Calculations on W grain-boundary diffusion in fcc Ir along the Σ5 (210)[001] symmetric tilt boundary with RPBE (remark: the same calculation in r2SCAN missed its lab check) yield a relative energy of substitutional W, referenced to the most stable W state there of 0.00 eV, a substitutional tungsten–iridium vacancy pair energy relative to the most stable tungsten state there of 1.19 eV and an energy of interstitial or interstitialcy W above the most favourable W configuration there of 1.69 eV.
With GGA-PBEsol, we obtain for W transport along the symmetric Σ13 (510)[001] tilt grain boundary in bcc Mo (remark: the same calculation in r2SCAN missed its lab check) a relative energy of substitutional W, referenced to the most stable W state there of 0.00 eV, a substitutional tungsten–molybdenum vacancy pair energy relative to the most stable tungsten state there of 1.27 eV and an energy of interstitial or interstitialcy W above the most favourable W configuration there of 1.44 eV.
With RPBE, we obtain for interfacial diffusion of W at the Ru(0001)/TiN(111) coincidence interface with N-terminated TiN (matched at 16:13 surface cells, rotated by 13.9°, TiN strained by 0.3% and 0.3%) (remark: the same calculation in r2SCAN missed its lab check; an idealized interface) a relative energy of substitutional W, referenced to the most stable W state there of 0.00 eV and a substitutional tungsten–ruthenium vacancy pair energy relative to the most stable tungsten state there of 0.66 eV.